Computed values

Calculations on the reaction [C4H9S]* + HfCl4 → Cl* + [C4H9S]HfCl3 at a full inhibitor layer of butanethiol (bound by BuSH → C4H9S* + ½ H2; 6.1 per nm²) on bare (0001) face of cobalt (lateral cell area: 1.47 nm²) with r2SCAN+rVV10 (remark: an inhibitor lifts off the surface, over an unknown barrier; an unconfirmed saddle) yield a length of the reacting Hf–S bond in the transition-state structure of 2.38 Å, a length of the reacting Hf–Cl bond in the transition-state structure of 3.34 Å and a length of the reacting Cl–Co bond in the transition-state structure of 2.45 Å.
Calculations on the reaction [C4H9S]* + HfCl4 → Cl* + [C4H9S]HfCl3* at a full inhibitor layer of butanethiol (bound by BuSH + OH* → C4H9S* + H2O; 3.1 per nm²), less one molecule per cell, on a-Ta2O5 (4.7 OH/nm²) (lateral cell area: 1.27 nm²) with r2SCAN+rVV10 (remark: an unconfirmed saddle; one patch of a glass that a learned potential made; the slab has a lower form) yield a length of the reacting Hf–S bond in the transition-state structure of 2.64 Å, a length of the reacting Cl–Ta bond in the transition-state structure of 2.37 Å, a length of the reacting Hf–Cl bond in the transition-state structure of 3.58 Å and a length of the reacting S–Ta bond in the transition-state structure of 2.54 Å.
Calculations on the reaction [C4H9S]* + HfCl4 → Cl* + [C4H9S]HfCl3* at a full inhibitor layer of butanethiol (bound by BuSH → C4H9S* + H*; 4.4 per nm²) on NiSi(010) (bare, space group Pnma, shortest axis b) (lateral cell area: 1.13 nm²) with r2SCAN+rVV10 (remark: the slab has a lower form) yield a length of the reacting Hf–S bond in the transition-state structure of 2.93 Å, a length of the reacting Hf–Cl bond in the transition-state structure of 2.33 Å, a length of the reacting Cl–Ni bond in the transition-state structure of 5.60 Å and a length of the reacting S–Ni bond in the transition-state structure of 2.99 Å.
Calculations on the reaction [C4H9S]* + HfCp(NMe2)3 → NMe2* + [C4H9S]Hf(C5H5)(NMe2)2* (HfCp(NMe2)3 = (cyclopentadienyl)tris(dimethylamido)hafnium) at a full inhibitor layer of diethyl sulfide (bound by Et2S → C4H9S* + ½ H2; 2.7 per nm²) on bare (111) face of copper (lateral cell area: 1.48 nm²) with r2SCAN+rVV10 (remark: an unconfirmed saddle) yield a length of the reacting Hf–S bond in the transition-state structure of 2.85 Å, a length of the reacting Hf–N bond in the transition-state structure of 3.29 Å and a length of the reacting N–Cu bond in the transition-state structure of 2.01 Å.
Calculations on the reaction [C6H13S]* + HfCl4 → Cl* + [C6H13S]HfCl3 at a full inhibitor layer of hexanethiol (bound by HexSH → C6H13S* + ½ H2; 6.1 per nm²) on bare (110) face of tungsten (lateral cell area: 1.48 nm²) with r2SCAN+rVV10 (remark: an unconfirmed saddle) yield a length of the reacting Hf–S bond in the transition-state structure of 2.72 Å, a length of the reacting Hf–Cl bond in the transition-state structure of 3.89 Å, a length of the reacting Cl–W bond in the transition-state structure of 3.47 Å and a length of the reacting S–W bond in the transition-state structure of 2.55 Å.